Calculated properties

Q: What does r²SCAN give for monoclinic Al₄Ga₃V₂ (C2/m, #12)?
A: The E_form is -0.2 eV atom⁻¹.

Task: estimate the r²SCAN result for rhombohedral AgPd₈Ca₃ (R3m, #160).
Answer: optical absorption per unit volume of a small spherical particle in water between 400 and 700 nm 23 μm²/μm³ and optical absorption per unit volume of a small spherical particle in water between 700 and 1350 nm 4.9 μm²/μm³

Q: What does r²SCAN give for Ba2CuZn7 (P-4m2)?
A: The perceptual lightness L* is 85, the a* (CIELAB colour) is -2, the CIELAB b* is 4 and the colour coordinate C* (CIELAB) is 5.

Q: What does r²SCAN give for rhombohedral Ru₂La₃ (R-3c, #167)?
A: The elastic stiffness constant C11 is 56.9 GPa, the elastic stiffness constant C12 is 38.1 GPa, the elastic stiffness constant C13 is 32.8 GPa, the elastic stiffness constant C33 is 55.9 GPa, the elastic stiffness constant C44 is 20.1 GPa and the elastic stiffness constant C14 is -1.0 GPa.

Q: What does r²SCAN give for orthorhombic Zn₂RhCa₂ (Immm, #71)?
A: The Bader volume averaged over Ca sites is 15.2 Å³, the Bader volume averaged over Rh sites is 32.1 Å³ and the Bader volume averaged over Zn sites is 22.3 Å³.

Q: What does r²SCAN give for tetragonal RuNiCaGe₂ (I-4m2, #119)?
A: The imaginary part of the interband dielectric function at 0.5 eV is 31, the imaginary part of the interband dielectric function at 0.75 eV is 24, the imaginary part of the interband dielectric function at 1 eV is 20, the imaginary part of the interband dielectric function at 1.25 eV is 23, the imaginary part of the interband dielectric function at 1.5 eV is 23 and the imaginary part of the interband dielectric function at 2 eV is 14.

Task: estimate the r²SCAN result for SrHfZrIr2 (I-4m2).
Answer: DOS(EF) 0.72 per eV per atom

Task: estimate the r²SCAN+rVV10 result for rhombohedral InBi₃Tl₄S₈ (R-3m, #166).
Answer: magnitude of e²qQ/h at the In site 25.9 MHz and highest ν_NQR(In) 4.32 MHz